Relaxed structures from a DFT study of interstitial Cu at the B core of the 30° Shockley partial in BP (F-43m)

They can include metastable forms and reference structures, such as a clean host or a free molecule. Learned potentials proposed many of the starting structures, and made any amorphous part.

The defect in the perfect supercell (B288CuP288), relaxed in r2SCAN:
577
Lattice="16.6672 -15.714 0 16.6672 15.714 0 0 0 12.8304" pbc="T T T"
P 16.677 -13.745 0.001
B 18.526 -13.093 0
P 12.967 -11.125 -0.001
P 18.523 -11.129 0
B 14.819 -10.473 -0.001
B 20.374 -10.477 0.001
P 9.259 -8.509 -0.001
P 14.817 -8.509 0
P 20.371 -8.513 0.001
B 11.111 -7.856 -0.001
B 16.669 -7.856 0
B 22.223 -7.862 0.002
P 11.111 -5.892 -0.001
P 16.667 -5.892 0.001
P 22.219 -5.898 0.002
B 7.408 -5.237 -0.001
B 12.963 -5.239 0
B 18.519 -5.238 0.001
B 24.072 -5.248 0.004
P 7.409 -3.274 -0.001
P 12.963 -3.275 0
P 18.517 -3.274 0.001
P 24.059 -3.283 0.006
P 29.645 -3.283 0.009
B 3.707 -2.619 -0.001
B 9.261 -2.62 0
B 14.815 -2.62 0.001
B 20.368 -2.618 0.002
B 25.905 -2.649 0.035
P 3.709 -0.655 0
P 9.261 -0.656 0
P 14.814 -0.656 0.001
P 20.362 -0.654 0.003
P 31.516 -0.654 0.014
B 0.023 0.003 0.005
B 5.56 -0.001 0
B 11.112 -0.003 0
B 16.665 0 0.001
B 22.211 0.005 0.004
B 27.798 0.029 0.032
P 5.558 1.963 0
P 11.112 1.961 0.001
P 16.665 1.963 0.001
P 22.216 1.969 0.001
P 27.782 1.981 0.003
B 7.41 2.615 0.001
B 12.964 2.615 0.001
B 18.516 2.62 0.001
B 24.066 2.628 0.003
B 29.638 2.625 0
P 7.408 4.578 0.001
P 12.965 4.578 0.002
P 18.517 4.584 0
P 24.071 4.591 0.001
B 9.261 5.23 0.003
B 14.816 5.235 0.001
B 20.368 5.24 0
B 25.925 5.241 -0.001
P 9.26 7.191 0.004
P 14.817 7.198 0.001
P 20.37 7.204 -0.001
B 11.117 7.834 0.008
B 16.668 7.856 0
B 22.221 7.86 -0.001
P 11.123 9.789 0.017
P 16.67 9.82 0
P 22.223 9.823 -0.001
B 12.969 10.466 0.002
B 18.521 10.476 -0.001
P 18.524 12.44 -0.001
B 14.827 13.094 0
P 25.85 -0.601 0.125
B 15.747 -13.093 1.603
P 15.744 -11.129 1.603
P 21.299 -11.132 1.605
B 12.038 -10.474 1.603
B 17.596 -10.475 1.604
P 12.038 -8.51 1.603
P 17.594 -8.511 1.604
P 23.149 -8.515 1.606
B 8.332 -7.855 1.603
B 13.89 -7.856 1.603
B 19.446 -7.858 1.605
P 8.334 -5.891 1.603
P 13.889 -5.893 1.604
P 19.444 -5.894 1.605
P 25 -5.899 1.608
B 10.186 -5.238 1.603
B 15.741 -5.239 1.604
B 21.296 -5.239 1.606
B 26.853 -5.248 1.609
P 4.632 -3.273 1.603
P 10.186 -3.274 1.603
P 15.74 -3.275 1.604
P 21.29 -3.274 1.607
P 26.855 -3.283 1.618
B 6.484 -2.619 1.603
B 12.038 -2.621 1.604
B 17.591 -2.619 1.605
B 23.14 -2.619 1.611
B 28.705 -2.619 1.603
P 0.939 -0.654 1.608
P 6.485 -0.656 1.604
P 12.038 -0.657 1.604
P 17.588 -0.655 1.605
P 23.115 -0.652 1.62
P 28.714 -0.654 1.615
B 2.788 0.001 1.605
B 8.336 -0.002 1.604
B 13.888 -0.002 1.604
B 19.437 0.002 1.606
B 30.566 0.004 1.605
P 2.784 1.965 1.604
P 8.336 1.961 1.605
P 13.889 1.961 1.605
P 19.439 1.966 1.605
P 24.987 1.994 1.619
P 30.561 1.968 1.605
B 4.634 2.618 1.604
B 10.187 2.615 1.605
B 15.74 2.618 1.605
B 21.29 2.623 1.605
B 26.849 2.627 1.608
P 10.187 4.577 1.606
P 15.741 4.581 1.605
P 21.293 4.588 1.604
P 26.851 4.59 1.605
B 6.484 5.235 1.605
B 12.04 5.228 1.608
B 17.591 5.238 1.604
B 23.144 5.244 1.604
P 12.042 7.189 1.611
P 17.593 7.202 1.604
P 23.146 7.207 1.603
B 8.334 7.851 1.607
B 13.892 7.851 1.606
B 19.444 7.859 1.603
P 13.893 9.815 1.607
P 19.446 9.822 1.603
B 15.744 10.475 1.604
B 21.297 10.478 1.603
P 15.748 12.439 1.606
B 17.6 13.095 1.604
B 24.943 0.04 1.688
P 16.672 -13.748 3.207
B 18.523 -13.094 3.207
P 12.964 -11.128 3.207
P 18.522 -11.13 3.207
B 14.817 -10.475 3.207
B 20.373 -10.477 3.208
P 9.258 -8.507 3.207
P 14.816 -8.511 3.207
P 20.372 -8.513 3.209
B 11.111 -7.856 3.207
B 16.668 -7.857 3.208
B 22.224 -7.859 3.209
P 11.111 -5.892 3.207
P 16.666 -5.893 3.208
P 22.222 -5.895 3.21
B 7.408 -5.237 3.206
B 12.963 -5.238 3.207
B 18.518 -5.239 3.209
B 24.074 -5.24 3.21
P 7.409 -3.273 3.207
P 12.963 -3.275 3.208
P 18.515 -3.275 3.209
P 24.07 -3.276 3.211
P 29.634 -3.276 3.209
B 3.707 -2.618 3.207
B 9.261 -2.62 3.207
B 14.814 -2.62 3.208
B 20.365 -2.619 3.211
B 25.922 -2.619 3.213
P 3.711 -0.655 3.208
P 9.261 -0.656 3.208
P 14.812 -0.657 3.208
P 20.356 -0.654 3.213
P 25.923 -0.653 3.23
P 31.49 -0.654 3.208
B 0.007 0.001 3.207
B 5.561 -0.001 3.208
B 11.113 -0.003 3.208
B 16.662 -0.001 3.208
B 22.201 0.005 3.218
B 27.777 0.005 3.211
P 5.559 1.963 3.208
P 11.113 1.961 3.209
P 16.664 1.963 3.208
P 22.213 1.971 3.211
P 27.779 1.969 3.208
B 7.41 2.617 3.208
B 12.964 2.614 3.21
B 18.514 2.62 3.208
B 24.062 2.637 3.217
B 29.632 2.622 3.207
P 7.41 4.581 3.209
P 12.965 4.577 3.21
P 18.517 4.584 3.208
P 24.068 4.597 3.211
B 9.261 5.234 3.209
B 14.816 5.235 3.209
B 20.367 5.242 3.207
B 25.924 5.244 3.208
P 9.261 7.197 3.21
P 14.817 7.199 3.209
P 20.369 7.205 3.207
B 11.113 7.85 3.211
B 16.668 7.856 3.208
B 22.221 7.862 3.206
P 11.114 9.814 3.211
P 16.669 9.82 3.208
P 22.223 9.824 3.206
B 12.965 10.473 3.208
B 18.521 10.476 3.207
P 18.523 12.44 3.208
B 14.818 13.095 3.207
B 15.744 -13.094 4.81
P 15.743 -11.13 4.81
P 21.299 -11.132 4.811
B 12.037 -10.474 4.81
B 17.595 -10.476 4.811
P 12.037 -8.51 4.81
P 17.594 -8.512 4.811
P 23.15 -8.514 4.813
B 8.332 -7.853 4.81
B 13.89 -7.857 4.811
B 19.446 -7.858 4.812
P 8.334 -5.89 4.81
P 13.889 -5.893 4.811
P 19.444 -5.894 4.812
P 25.001 -5.896 4.813
B 10.186 -5.238 4.811
B 15.741 -5.239 4.812
B 21.296 -5.239 4.813
B 26.852 -5.241 4.813
P 4.633 -3.273 4.81
P 10.186 -3.274 4.811
P 15.739 -3.275 4.812
P 21.292 -3.274 4.813
P 26.853 -3.275 4.812
B 6.484 -2.619 4.811
B 12.038 -2.621 4.812
B 17.589 -2.619 4.812
B 23.143 -2.618 4.813
B 28.704 -2.618 4.811
P 0.932 -0.654 4.81
P 6.486 -0.656 4.811
P 12.038 -0.657 4.812
P 17.584 -0.655 4.813
P 23.137 -0.653 4.812
P 28.706 -0.654 4.81
B 2.784 0 4.81
B 8.337 -0.002 4.811
B 13.889 -0.003 4.812
B 19.431 0.002 4.812
B 24.989 0.008 4.811
B 30.559 0.002 4.81
P 2.782 1.964 4.811
P 8.336 1.962 4.812
P 13.89 1.96 4.812
P 19.437 1.967 4.812
P 24.995 1.975 4.811
P 30.559 1.966 4.81
B 4.633 2.618 4.811
B 10.187 2.616 4.812
B 15.74 2.617 4.812
B 21.287 2.626 4.811
B 26.85 2.625 4.81
P 10.188 4.579 4.813
P 15.741 4.581 4.812
P 21.291 4.59 4.811
P 26.851 4.589 4.81
B 6.484 5.236 4.812
B 12.039 5.233 4.813
B 17.591 5.238 4.812
B 23.141 5.251 4.811
P 12.04 7.197 4.813
P 17.593 7.202 4.811
P 23.145 7.211 4.81
B 8.335 7.854 4.813
B 13.89 7.854 4.812
B 19.444 7.859 4.811
P 13.892 9.819 4.812
P 19.446 9.822 4.811
B 15.743 10.476 4.811
B 21.298 10.478 4.81
P 15.744 12.44 4.811
B 17.596 13.095 4.81
P 16.672 -13.748 6.413
B 18.523 -13.094 6.414
P 12.965 -11.128 6.413
P 18.522 -11.13 6.414
B 14.817 -10.475 6.414
B 20.373 -10.477 6.415
P 9.258 -8.507 6.413
P 14.816 -8.511 6.414
P 20.372 -8.513 6.416
B 11.111 -7.855 6.414
B 16.668 -7.857 6.415
B 22.224 -7.859 6.416
P 11.112 -5.892 6.415
P 16.666 -5.893 6.416
P 22.222 -5.894 6.416
B 7.408 -5.237 6.414
B 12.963 -5.238 6.415
B 18.518 -5.239 6.416
B 24.074 -5.24 6.416
P 7.409 -3.273 6.415
P 12.963 -3.275 6.416
P 18.515 -3.275 6.416
P 24.071 -3.276 6.415
P 29.634 -3.275 6.414
B 3.707 -2.618 6.413
B 9.261 -2.62 6.415
B 14.814 -2.62 6.416
B 20.365 -2.618 6.415
B 25.922 -2.619 6.412
P 3.711 -0.654 6.413
P 9.261 -0.656 6.415
P 14.812 -0.657 6.417
P 20.356 -0.654 6.412
P 25.924 -0.652 6.393
P 31.49 -0.654 6.411
B 0.007 0.001 6.412
B 5.561 0 6.414
B 11.113 -0.003 6.416
B 16.662 -0.001 6.417
B 22.202 0.006 6.406
B 27.777 0.005 6.409
P 5.559 1.963 6.415
P 11.113 1.961 6.416
P 16.664 1.963 6.416
P 22.213 1.971 6.412
P 27.779 1.97 6.412
B 7.41 2.617 6.415
B 12.964 2.614 6.416
B 18.514 2.621 6.416
B 24.062 2.638 6.405
B 29.632 2.622 6.413
P 7.41 4.581 6.416
P 12.965 4.577 6.415
P 18.517 4.585 6.416
P 24.068 4.598 6.41
B 9.261 5.234 6.416
B 14.816 5.235 6.416
B 20.367 5.242 6.415
B 25.924 5.244 6.412
P 9.261 7.198 6.416
P 14.817 7.199 6.415
P 20.369 7.205 6.415
B 11.113 7.851 6.415
B 16.668 7.856 6.415
B 22.221 7.862 6.415
P 11.114 9.815 6.414
P 16.67 9.82 6.414
P 22.223 9.824 6.415
B 12.965 10.473 6.416
B 18.521 10.476 6.414
P 18.523 12.44 6.413
B 14.819 13.095 6.414
B 24.944 0.042 7.934
B 15.747 -13.092 8.016
P 15.745 -11.129 8.017
P 21.3 -11.132 8.019
B 12.038 -10.473 8.017
B 17.596 -10.475 8.018
P 12.038 -8.509 8.018
P 17.594 -8.511 8.019
P 23.149 -8.515 8.019
B 8.332 -7.855 8.018
B 13.89 -7.856 8.018
B 19.446 -7.858 8.019
P 8.334 -5.891 8.018
P 13.89 -5.892 8.019
P 19.444 -5.894 8.02
P 25 -5.898 8.018
B 10.186 -5.238 8.018
B 15.741 -5.239 8.019
B 21.296 -5.239 8.019
B 26.853 -5.248 8.017
P 4.632 -3.273 8.018
P 10.186 -3.274 8.019
P 15.74 -3.275 8.02
P 21.29 -3.274 8.018
P 26.855 -3.282 8.008
B 6.484 -2.619 8.018
B 12.038 -2.621 8.019
B 17.591 -2.619 8.02
B 23.141 -2.618 8.015
B 28.706 -2.619 8.019
P 0.94 -0.654 8.012
P 6.485 -0.656 8.018
P 12.038 -0.657 8.02
P 17.588 -0.655 8.02
P 23.116 -0.652 8.004
P 28.714 -0.653 8.005
B 2.788 0.001 8.015
B 8.336 -0.002 8.019
B 13.888 -0.002 8.02
B 19.438 0.002 8.019
B 30.567 0.004 8.014
P 2.784 1.965 8.017
P 8.336 1.961 8.019
P 13.889 1.961 8.02
P 19.44 1.966 8.019
P 24.987 1.995 8.002
P 30.562 1.968 8.015
B 4.634 2.618 8.018
B 10.187 2.615 8.019
B 15.74 2.618 8.02
B 21.29 2.624 8.018
B 26.85 2.628 8.012
P 10.187 4.577 8.019
P 15.741 4.582 8.02
P 21.293 4.588 8.018
P 26.851 4.591 8.015
B 6.484 5.235 8.019
B 12.04 5.229 8.018
B 17.592 5.238 8.02
B 23.144 5.245 8.017
P 12.042 7.189 8.015
P 17.593 7.202 8.019
P 23.146 7.207 8.018
B 8.334 7.851 8.019
B 13.892 7.851 8.018
B 19.444 7.859 8.019
P 13.893 9.815 8.017
P 19.446 9.822 8.018
B 15.744 10.475 8.018
B 21.297 10.478 8.018
P 15.748 12.439 8.015
B 17.6 13.095 8.016
P 25.851 -0.6 9.497
P 16.677 -13.746 9.619
B 18.526 -13.093 9.621
P 12.967 -11.124 9.621
P 18.523 -11.129 9.622
B 14.82 -10.472 9.621
B 20.374 -10.477 9.623
P 9.259 -8.509 9.622
P 14.817 -8.509 9.622
P 20.371 -8.513 9.623
B 11.111 -7.856 9.622
B 16.669 -7.856 9.623
B 22.223 -7.861 9.623
P 11.112 -5.892 9.622
P 16.667 -5.892 9.623
P 22.22 -5.898 9.624
B 7.408 -5.237 9.622
B 12.964 -5.238 9.623
B 18.519 -5.238 9.624
B 24.072 -5.247 9.623
P 7.409 -3.274 9.622
P 12.963 -3.275 9.623
P 18.517 -3.274 9.624
P 24.06 -3.282 9.62
P 29.645 -3.283 9.613
B 3.707 -2.619 9.621
B 9.261 -2.62 9.623
B 14.815 -2.62 9.624
B 20.368 -2.618 9.623
B 25.906 -2.647 9.591
P 3.709 -0.655 9.621
P 9.261 -0.656 9.623
P 14.814 -0.656 9.624
P 20.363 -0.654 9.622
P 31.517 -0.654 9.605
B 0.023 0.003 9.614
B 5.56 -0.001 9.622
B 11.112 -0.003 9.623
B 16.665 0 9.624
B 22.212 0.005 9.62
B 27.8 0.031 9.587
P 5.558 1.963 9.622
P 11.112 1.961 9.624
P 16.665 1.964 9.624
P 22.216 1.969 9.622
P 27.782 1.983 9.617
B 7.41 2.615 9.623
B 12.964 2.615 9.624
B 18.516 2.62 9.623
B 24.066 2.628 9.618
B 29.639 2.626 9.619
P 7.408 4.578 9.623
P 12.965 4.578 9.623
P 18.517 4.584 9.623
P 24.071 4.592 9.62
B 9.261 5.23 9.623
B 14.816 5.235 9.624
B 20.368 5.24 9.623
B 25.925 5.241 9.621
P 9.26 7.192 9.622
P 14.817 7.198 9.623
P 20.37 7.204 9.622
B 11.117 7.834 9.618
B 16.668 7.856 9.623
B 22.221 7.86 9.622
P 11.123 9.79 9.608
P 16.67 9.82 9.622
P 22.223 9.823 9.622
B 12.968 10.466 9.622
B 18.521 10.476 9.622
P 18.524 12.44 9.621
B 14.827 13.094 9.62
B 15.76 -13.081 11.225
P 15.75 -11.121 11.225
P 21.298 -11.135 11.227
B 12.039 -10.474 11.225
B 17.601 -10.471 11.226
P 12.038 -8.51 11.225
P 17.596 -8.509 11.227
P 23.144 -8.523 11.228
B 8.333 -7.855 11.225
B 13.891 -7.856 11.226
B 19.448 -7.856 11.227
P 8.334 -5.892 11.226
P 13.89 -5.893 11.226
P 19.445 -5.892 11.227
P 24.983 -5.924 11.228
B 26.855 -5.354 11.229
B 10.186 -5.238 11.226
B 15.742 -5.238 11.227
B 21.297 -5.239 11.228
P 26.852 -3.436 11.228
P 4.632 -3.273 11.225
P 10.186 -3.274 11.226
P 15.74 -3.275 11.227
P 21.293 -3.274 11.228
B 6.484 -2.619 11.226
B 12.038 -2.621 11.227
B 17.592 -2.619 11.228
B 23.146 -2.618 11.228
B 28.748 -2.649 11.226
Cu 26.858 -1.313 11.226
P 0.937 -0.655 11.225
P 6.485 -0.656 11.226
P 12.038 -0.657 11.227
P 17.59 -0.655 11.228
P 23.128 -0.652 11.227
P 28.858 -0.6 11.225
B 2.786 0 11.225
B 8.336 -0.002 11.227
B 13.889 -0.002 11.227
B 19.44 0.002 11.227
B 24.957 0.031 11.226
B 30.667 0.038 11.224
P 2.782 1.964 11.226
P 8.335 1.961 11.227
P 13.889 1.961 11.228
P 19.441 1.966 11.227
P 24.992 1.984 11.226
P 30.58 1.992 11.225
B 4.633 2.617 11.226
B 10.187 2.615 11.227
B 15.74 2.618 11.228
B 21.292 2.623 11.227
B 26.851 2.622 11.225
P 10.187 4.578 11.228
P 15.741 4.581 11.227
P 21.293 4.587 11.226
P 26.852 4.588 11.225
B 6.481 5.23 11.227
B 12.04 5.23 11.228
B 17.592 5.238 11.227
B 23.145 5.242 11.226
P 12.041 7.191 11.228
P 17.593 7.202 11.227
P 23.147 7.206 11.226
B 8.328 7.835 11.228
B 13.892 7.851 11.228
B 19.444 7.858 11.226
P 13.894 9.815 11.227
P 19.446 9.822 11.226
B 15.744 10.474 11.226
B 21.297 10.477 11.225
P 15.748 12.438 11.226
B 17.599 13.095 11.225
